Simulation summary

Formula & Symmetry & Case & Functional & Remark & Substitution energy [eV] \\
\hline
AgCuAl$_6$ & #225 & point defect Co$_{Cu}$, sublattice concentration 1/4 & MACE-MPA-0 (machine-learned potential) & - & -0.5 \\
Cs$_3$YF$_6$ & #2 & point defect O$_{F}$ (site 1 of 3), sublattice concentration 1/18 & LDA & doubtful: it includes the strain energy of another functional's geometry & 4.4 \\